Simulation summary

Q: What does DFT-r2SCAN give for TaTiNb₁₆ in C2/m, no. 12 (remark: doubtful: it includes the strain energy of another functional's geometry)?
A: The mixing enthalpy with respect to I4/mmm TaNb₈ and I4/mmm TiNb₈ is -1.053 meV/atom.